Computed values

We ran PBEsol ΔSCF on r²SCAN+rVV10 geometries on a surface Ga atom (bonded to 3 O, and to Cl of the adsorbate; level with the adsorbate-free surface's top heavy atom) beside intact adsorbed MoO2Cl2 on β-Ga2O3 (010) surface without adsorbates (areal coverage of 0.73 per square nanometer) (remark: its lab check passed, but had no case like this; the surface is metastable, as it has a lower form; its calibration, in a metal, may not carry over; at best metastable, as a reacted form is lower) and found that its binding energy Eb of the gallium 2p3/2 level with respect to the vacuum level of the surface without adsorbates (calibrated to one measured line) is 1122.97 eV.
When a Ga atom (bonded to 3 C, and to O of the surface) of intact adsorbed Ga(tBu)3 on silanol-terminated SiO2 (α-cristobalite, (101) face) with 4.9 single ≡Si–OH sites per nm² (areal coverage of 0.61 per square nanometer) is calculated with r²SCAN ΔSCF on r²SCAN+rVV10 geometries (remark: its lab check passed, but had no case like this; its calibration, in a metal, may not carry over), the binding energy Eb of the gallium 2p3/2 level with respect to the vacuum level of the surface without adsorbates (calibrated to one measured line) is 1121.43 eV.
We ran PBEsol ΔSCF on r²SCAN+rVV10 geometries on a Ga atom (in C2H5Ga; bonded to C, and to 3 N of the surface) of reacted GaEt3 (split into C2H5Ga (on N) and 2 × C2H5 (on Si)) on bare β-Si3N4(0001) (coverage 0.67 per nm²) (remark: its lab check passed, but had no case like this; the surface is metastable, as it has a lower form; its calibration, in a metal, may not carry over; other products may be lower) and found that its binding energy Eb of the gallium 2p3/2 level with respect to the vacuum level of the surface without adsorbates (calibrated to one measured line) is 1122.82 eV.
When a Ga atom (in C2H6Ga; bonded to 2 C, and to Ge of the surface) of the adsorbed product of the step Ge-H* + GaMe3 → Ge-GaMe2* + CH4 on Ge(100)-(2×1):H with H–Ge–Ge–H dimers (areal coverage of 0.78 per square nanometer) is calculated with r²SCAN ΔSCF on r²SCAN+rVV10 geometries (remark: its lab check passed, but had no case like this; its calibration, in a metal, may not carry over; the product may have lower forms), the binding energy Eb of the gallium 2p3/2 level with respect to the vacuum level of the surface without adsorbates (calibrated to one measured line) is 1121.76 eV.
We ran r²SCAN ΔSCF on r²SCAN+rVV10 geometries on a surface Ga atom (bonded to 3 N, and to F of the adsorbate; 0.1 Å above the adsorbate-free surface's top heavy atom; one of 2 alike) beside reacted SF6 (split into F3S (on N), F (on N) and 2 × F (on Ga)) on bare GaN(10-10) (coverage 1.01 per nm²) (remark: its lab check passed, but had no case like this; its calibration, in a metal, may not carry over; other products may be lower) and found that its binding energy Eb of the gallium 2p3/2 level with respect to the vacuum level of the surface without adsorbates (calibrated to one measured line) is 1122.00 eV.